Computed values

crystal & space group & theory & largest local moment [μ_B] & saturation magnetisation μ_0M_s [T] & energy of the lowest non-ferromagnetic order relative to the ferromagnetic state [meV per magnetic atom] \\
\hline
Li$_{2}$Lu$_{2}$FeO$_{5}$ & P2$_{1}$/m, #11 & r2SCAN+U & 3.37 & 0.00 & -5 \\